Simulation summary

| Crystal | Space group | Theory | Result |
|---|---|---|---|
| CoRhIr2 | C2/m | DFT (r2SCAN) | size of the spin moment per cobalt atom with spin-orbit interaction included 2.03 μ_B |
| Sc6RuCu | I4/mmm | DFT (r2SCAN) | principal EFG component V<sub>zz</sub> at the Ru site -3.51 ×10²¹ V/m²; η of the EFG at Ru 0.00; Ru quadrupolar coupling constant C<sub>Q</sub> (absolute value) 39.1 MHz; highest Ru NQR frequency 11.7 MHz; principal EFG component V<sub>zz</sub> at the Cu site 0.46 ×10²¹ V/m²; η of the EFG at Cu 0.00 |
| Sc<sub>5</sub>Al<sub>2</sub> | R-3m, rhombohedral | DFT (r2SCAN) | imaginary dielectric function ε<sub>2</sub> (interband only) at 3 eV 11; imaginary dielectric function ε<sub>2</sub> (interband only) at 5 eV 6.5 |
| ScAuZn<sub>2</sub> | Fm-3m, cubic | DFT (r2SCAN) | average volume per atom 16.1 Å³ per atom |
| C10H11CdNO8 | P-1 | r2SCAN+rVV10 | formation energy -0.66 eV/atom |
| Tl<sub>3</sub>CeU<sub>2</sub>Se<sub>6</sub> | C2/m, monoclinic | r2SCAN+rVV10 | shortest U–Se distance 2.94 Å; shortest Ce–Se distance 2.98 Å; shortest Tl–Se distance 3.30 Å |
| SrPt<sub>3</sub>O<sub>6</sub> | Cmmm, orthorhombic | DFT (r2SCAN) | formation energy -1.17 eV/atom |
| AEL-type AlPO<sub>4</sub> | - | DFT (r2SCAN) | CBM effective mass 0.63 m0 |
| NbVO<sub>5</sub> | P4/nmm, tetragonal | DFT (r2SCAN) | K/μ 1.96; v<sub>l</sub> 6.31 km s⁻¹; transverse wave speed c<sub>T</sub> 3.48 km s⁻¹; average speed of sound 3.87 km s⁻¹; characteristic Debye temperature Θ 486 K; lower limit of lattice thermal conductivity 1.3 W/m-K |
| Ti<sub>3</sub>Co<sub>2</sub>Ga | P4/mmm, tetragonal | DFT (r2SCAN) | CIE 1976 lightness 76; colour parameter a* -1; yellowness (b*) -1; metric chroma C*<sub>ab</sub> 2 |
| AgCrO<sub>4</sub> | P2<sub>1</sub>/c, monoclinic | DFT (r2SCAN) | shortest Cr–O distance 1.60 Å; shortest Ag–O distance 2.10 Å |
| ZrAu<sub>6</sub>Ga | C2/m, monoclinic | DFT (r2SCAN) | abs. cross section per particle volume (small sphere in water, 400–700 nm) 13 μm²/μm³; abs. cross section per particle volume (small sphere in water, 700–1350 nm) 3.1 μm²/μm³ |
| Gd<sub>6</sub>TcO<sub>12</sub> | R-3, rhombohedral | DFT (r2SCAN) | O 2p electron count per atom (filled states) 4.8; band center ε_2p − E<sub>VBM</sub> of occupied O states -2.87 eV |
| Ba8As5At | I-4 | r2SCAN+rVV10 | average volume of barium atoms by Bader partitioning 29.5 Å3; average volume of arsenic atoms by Bader partitioning 44.6 Å3; average volume of astatine atoms by Bader partitioning 49.5 Å3 |
| CsAgP<sub>2</sub>O<sub>6</sub> | P2<sub>1</sub>/c, monoclinic | DFT (r2SCAN) | O 2p electron count per atom (filled states) 5.0; band center ε_2p − E<sub>VBM</sub> of occupied O states -4.01 eV |
| ThHg<sub>2</sub> | P6<sub>3</sub>/mmc, hexagonal | DFT (r2SCAN) | bare Drude plasma energy 1.79 eV; minimum Drude plasma frequency over polarization directions 1.45 eV; energy of the lowest-lying plasmon 11.94 eV; −ε′/ε″ (633 nm) 0.21; α<sub>s</sub> (opaque sample) 41 %; fraction of daylight transmitted by a 10-nm-thick film 21 % |